When CrZn13 (C2/m) is calculated with LDA (VWN), the density of states within about 0.4 eV of the Fermi energy is 0.327 states/eV per atom.

We ran mBJ on Ca<sub>2</sub>CdSnCl<sub>8</sub> (P4mm, No. 99) (at 4.5 GPa) and found that its calculated min. direct gap is 3.538 eV.

When Ge<sub>5</sub>Si (P3m1, No. 156) is calculated with PBEsol (remark: without LO-TO splitting), the highest phonon wavenumber at q = 0 (without LO–TO splitting) is 381 cm-1.

When IrCo<sub>2</sub>NiAl<sub>4</sub> (Pmm2, No. 25) is calculated with WC, the magnetic moment per atom is 0.09 μB/atom.

We ran PBEsol on GaAl3As3Sb (Pmm2) and found that its conduction-band effective mass is 0.11 m₀.

We ran SevenNet-0 (machine-learned potential) on BaCo2ZrO6 (P4/mmm) and found that its volume per atom is 11.4 Å³ per atom.

We ran PBEsol on ordered Sn<sub>0.25</sub>Ge<sub>0.75</sub> (P-4m2, No. 115) (-1% equibiaxial strain in (110)) and found that its density of states within about 0.2 eV of the Fermi energy is 0.052 states/eV per atom, its E<sub>strain</sub> is 1.735 meV/atom and its average in-plane normal stress (+ tensile, − compressive) is -1.048 GPa.

When a 2D form of ordered W<sub>0.5</sub>Mo<sub>0.5</sub>Se<sub>2</sub> (biaxially strained in plane by +1%) is calculated with HSE03, the E<sub>vac</sub> − E<sub>VBM</sub> is 5.54 eV.